Calculated properties

Crystal, Symmetry, System, Theory, Remark, Total magnetic moment per atom [μB/atom]
Na2TiFCl4, P4/mmm, -, hybrid DFT (HSE06), -, 0.12
MnFe₇, Fm3̄m, -, rVV10, -, 2.55
RuPtCuAl, F4̄3m, -, AM05, doubtful, 0.07
molybdenum trifluoride (MoF₃), Pm3̄m, -, SCAN+rVV10, -, 0.75
MnPtPd2, P4/mmm, -, hybrid DFT (HSE06), -, 1.29
manganese molybdate (MnMoO₄), P4/nbm, -, vdW-DF2, not the ground state, 0.83
VGeO₄, I4̄, -, hybrid DFT (HSE06), -, 0.17
rhodium (Rh), Im3̄m, -, DFT (r2SCAN), doubtful, 0.76
Ca₂NiN₂, I4/mmm, shear strain of +3.6% between the [001] and [110] directions, mBJ, -, 0.00
Fe₆Co₂PtNi, P4mm, -, WC, -, 2.03
MnFeRhGe, F4̄3m, "(111) biaxial strain, ε = -2.4%", HISS, "doubtful: the cells may be in different spin or electronic states, so their differences needn't come from the stated change", 1.59
PdCo₂PtGe₂, Amm2, -, hybrid DFT (HSE06), -, 0.00
Fe₃AlGe₂, P6/mmm, ferromagnetic, DFT (PBEsol), -, 0.69
CsKRhF₆, P3m1, -, DFT (r2SCAN), -, 0.11
Li₂CoCrO₄, C2/m, +0.5% strain applied along the [001] axis, DFT (PBEsol), -, 0.00
MnPSiO, Pmc2₁, -, DFT (r2SCAN), -, 1.03
Ti₃NbAlCo, Amm2, -, DFT (PBEsol), -, 0.05
MnFe₂Pt, I4̄m2, -, DFT (PBEsol), not the ground state, 0.85
alpha-manganese sulfate, -, "(001) biaxial strain, ε = -3.6%", HSEsol, -, 0.83
PdCoNi₄, Pmmm, -, SCAN+rVV10, -, 0.86
Fe₂Ga₂Te₅, P3̄m1, -, DFT (LDA), not the ground state, 0.31
Co21Ga2B6, Fm-3m, -, BEEF-vdW, -, 0.75
CrRuIrGa, R3m, -2% uniaxial strain along [1-100], DFT (PBEsol), -, 0.00
CaSb₂RuO₆, R3, -, OFR2, -, 0.20
NbFeBC, P4/nmm, -, MS2, -, 0.44
FeCo₃Zn₄, P4/mmm, constrained to the FeCo₃Al₄ lattice, DFT (r2SCAN), -, 0.73
Mn₄GaGe₃, R3, "(101̄0) biaxial strain, ε = +3.6%", BEEF-vdW, -, 1.01
MnPd4Cu3Ni, Fmm2, -, DFT (LDA), -, 0.51
Y₂Fe₃Al, R3̄m, -, DFT (PBEsol), -, 0.00
Co₃GeSi, Cmcm, "(001) biaxial strain, ε = -0.8%", WC, -, 0.24
MnGeSe3, Cmcm, -, DFT (PBEsol), -, 0.62
RbGdSeS, P2/m, on the lattice of CsGdSeS, DFT (r2SCAN), -, 1.75